First-principles data

Task: estimate the hybrid DFT (HSE06) result for an Ag-for-Zr substitution in monoclinic zirconium oxide [P21/c, no. 14].
Answer: Ag displacement from the ideal lattice site, charge state +1 0.64 Å